DFT results

compound  symmetry  method  result
Ag₂GaBi intermetallic  R3̄m, #166  DFT (r2SCAN)  resistivity–mean free path product along the worst axis 11.7 ×10⁻¹⁶ Ω m²
GaPSe₃S  P1, #1  r²SCAN+rVV10  C11 50.7 GPa; C12 3.5 GPa; C13 27.4 GPa; C22 44.1 GPa; C23 26.0 GPa; C33 46.5 GPa
La2AgGa2  C2/m  DFT (r2SCAN)  imaginary part of the dielectric constant due to interband transitions at 0.5 eV 55; imaginary part of the dielectric constant due to interband transitions at 0.75 eV 43; imaginary part of the dielectric constant due to interband transitions at 1 eV 34; imaginary part of the dielectric constant due to interband transitions at 1.25 eV 27; imaginary part of the dielectric constant due to interband transitions at 1.5 eV 23; imaginary part of the dielectric constant due to interband transitions at 2 eV 19
CaAl₂Sb₂O₇  R32, #155  DFT (r2SCAN)  Al quadrupolar coupling constant C_Q (absolute value) 0.876 MHz; highest pure quadrupole resonance frequency of aluminum 0.263 MHz; V_zz at the Sb nucleus -34.4 ×10²¹ V/m²; (V_xx − V_yy)/V_zz at the Sb site 0.00; Sb quadrupolar coupling constant C_Q (absolute value) 452 MHz; highest pure quadrupole resonance frequency of antimony 136 MHz
BaBi₃ intermetallic  C2/m, #12  r²SCAN+rVV10  resistivity–mean free path product along the worst axis 107 ×10⁻¹⁶ Ω m²
BaSrRu₂O₈ (barium strontium ruthenium oxide)  R3̄, #148  DFT (r2SCAN)  K_0 45 GPa
YCuGa₂Al intermetallic  I4̄m2, #119  DFT (r2SCAN)  V_zz at the Ga nucleus -0.82 ×10²¹ V/m²; (V_xx − V_yy)/V_zz at the Ga site 0.39; Ga quadrupolar coupling constant C_Q (absolute value) 3.38 MHz; highest pure quadrupole resonance frequency of gallium 1.73 MHz; V_zz at the Al nucleus -1.08 ×10²¹ V/m²; (V_xx − V_yy)/V_zz at the Al site 0.00
Hf₂Mn₃Ni intermetallic  R3̄m, #166  DFT (r2SCAN)  V_zz at the Hf nucleus -8.50 ×10²¹ V/m²; (V_xx − V_yy)/V_zz at the Hf site 0.00; Hf quadrupolar coupling constant C_Q (absolute value) 693 MHz; highest pure quadrupole resonance frequency of hafnium 149 MHz; V_zz at the Mn nucleus -3.11 ×10²¹ V/m²; (V_xx − V_yy)/V_zz at the Mn site 0.02
Pb₃SnTe₄ (lead tin telluride)  Pm3̄m, #221  r²SCAN+rVV10  K/G 1.59; v_l 3.28 km/s; S-wave velocity V_S 1.92 km/s; mean sound speed 2.12 km/s; Debye temp. 196 K; amorphous limit of the lattice thermal conductivity 0.38 W/m-K
RuI₂Br  Ama2, #40  r²SCAN+rVV10  ΔE_f -0.22 eV atom⁻¹
AgScZrSe4  Imma  r²SCAN+rVV10 shifted to the HSE06 gap  calculated E_onset − E_g 0.13 eV; direct-transition absorption onset at α = 10 × 10⁴ cm⁻¹ 2.23 eV; direct absorption coefficient at 589 nm 7.0 per μm; η_max of an ideal 0.5 μm thick solar cell (direct transitions only) 26.2 %
Mn₁₂Fe₁₇ intermetallic  I4̄3m, #217  DFT (r2SCAN)  Bader partial charge averaged over Mn sites 0.04 e; Bader partial charge averaged over Fe sites -0.03 e
Co₂In₂Ga intermetallic  Immm, #71  DFT (r2SCAN)  average Bader volume of Co 14.2 Å³; average Bader volume of In 18.6 Å³; average Bader volume of Ga 14.9 Å³
YbClF  P4/nmm  DFT (r2SCAN)  number of electrons in occupied 5d states per Yb atom 0.8; normalized first moment of the occupied Yb 5d projected density of states about the VBM -7.77 eV; number of electrons in occupied 4f states per Yb atom 13.9; normalized first moment of the occupied Yb 4f projected density of states about the VBM -0.07 eV; number of electrons in occupied 3p states per Cl atom 5.4; normalized first moment of the occupied Cl 3p projected density of states about the VBM -6.58 eV
TaMo₁₀ intermetallic  C2/m, #12  DFT (r2SCAN)  σ_abs/V for a small spherical nanoparticle in water at λ = 400–700 nm 9.3 μm²/μm³; σ_abs/V for a small spherical nanoparticle in water at λ = 700–1350 nm 4.1 μm²/μm³
paraelectric antimony sulfoiodide  -  r²SCAN+rVV10  average Bader volume of Sb 22.9 Å³; average Bader volume of S 26.2 Å³; average Bader volume of I 41.0 Å³
Y₂IrPtSi₄ (yttrium iridium platinum silicide)  Amm2, #38  DFT (r2SCAN)  G 54.5 GPa; Young's modulus E 145 GPa; negative ratio of transverse to axial strain 0.33; calculated density 7.82 g/cm3; bulk modulus under hydrostatic loading 137 GPa; universal anisotropic index 0.18
La₂Ni₃Ga intermetallic  P6₃/mmc, #194  DFT (r2SCAN)  number of electrons in occupied 5d states per La atom 2.2; occupied La 5d band centre relative to E_F -2.26 eV; number of electrons in occupied 4f states per La atom 0.2; occupied La 4f band centre relative to E_F -1.61 eV; number of electrons in occupied 3d states per Ni atom 8.9; occupied Ni 3d band centre relative to E_F -1.85 eV
Ba3FeSn2O9  P-3m1  r²SCAN+U  free-carrier plasma frequency 1.35 eV; RMS Fermi velocity 3.55 ×10⁵ m/s; ρ·λ 98.4 ×10⁻¹⁶ Ω m²; plasma frequency along the direction where it is lowest 0.92 eV; ω_p,max 1.52 eV; electrical resistivity times electron mean free path (ρ·λ) for transport along the best axis 78.8 ×10⁻¹⁶ Ω m²
RbSmS₄ (rubidium samarium sulfide)  P4/nbm, #125  r²SCAN+rVV10  ΔE_f -1.46 eV atom⁻¹
Y5In3  P63/mcm  DFT (r2SCAN)  real part of the dielectric function at 633 nm -4.7; ε″(633 nm) 18
Mn₄Au₂CN  P3̄m1, #164  DFT (r2SCAN)  ΔE_f -0.28 eV atom⁻¹
DyOsB₂ (dysprosium osmium boride)  Pnma, #62  DFT (r2SCAN)  number of electrons in occupied 5d states per Dy atom 2.2; occupied Dy 5d band centre relative to E_F -3.13 eV; number of electrons in occupied 5d states per Os atom 6.8; occupied Os 5d band centre relative to E_F -3.18 eV; number of electrons in occupied 2p states per B atom 2.5; occupied B 2p band centre relative to E_F -4.31 eV
θ-copper dialuminide  I4/mcm, #140  DFT (r2SCAN)  unscreened free-carrier plasma energy ħω_p 8.73 eV; minimum unscreened ħω_p over polarizations 8.53 eV; ħω of the lowest plasmon 16.52 eV; plasmonic figure of merit −ε′/ε″ at 633 nm 0.22; opaque-surface solar absorptance α_sol 22 %; visible transmittance T_vis at a film thickness of 10 nm 11 %
Tl₆VBr₈ (thallium vanadium bromide)  Fm3̄m, #225  r²SCAN+U+rVV10  normalized first moment of the occupied Br 4p projected density of states about the VBM -2.80 eV
VRh2Pt4  C2/m  DFT (r2SCAN)  C11 397 GPa; C12 213 GPa; C13 162 GPa; C22 360 GPa; C23 209 GPa; C33 393 GPa
SrCaCuO₃ (strontium calcium copper oxide)  C2/m, #12  r²SCAN+U  formation energy relative to the convex hull 9 meV/atom; calculated density 4.93 g/cm3
La3Au2N  C2/c  DFT (r2SCAN)  real part of the dielectric function at 633 nm -1.4; ε″(633 nm) 8.9
Ag₂MgF₄ (silver magnesium fluoride)  Cmmm, #65  r²SCAN shifted to the HSE06 gap  zero-frequency electronic refractive index 1.66; high-frequency relative permittivity 2.76; refractive index at 589 nm 1.69; long-wavelength Δn 0.042; birefringence Δn at 589 nm 0.044; V-number 38
La₄RhPS₂  P2/m, #10  r²SCAN+rVV10  imaginary part of the dielectric constant due to interband transitions at 0.5 eV 29; imaginary part of the dielectric constant due to interband transitions at 0.75 eV 18; imaginary part of the dielectric constant due to interband transitions at 1 eV 8.5; imaginary part of the dielectric constant due to interband transitions at 1.25 eV 4.7; imaginary part of the dielectric constant due to interband transitions at 1.5 eV 5.8; imaginary part of the dielectric constant due to interband transitions at 2 eV 8.4
ordered W₀.₅Mo₀.₅Se₂  Cmm2, #35  r²SCAN+rVV10  Bader partial charge averaged over W sites 1.18 e; Bader partial charge averaged over Mo sites 1.05 e; Bader partial charge averaged over Se sites -0.56 e
BiSb₃O₉  P2₁/m, #11  DFT (r2SCAN)  calculated smallest direct band-gap energy E_g,dir 2.77 eV; calculated band gap in the presence of spin-orbit coupling 2.67 eV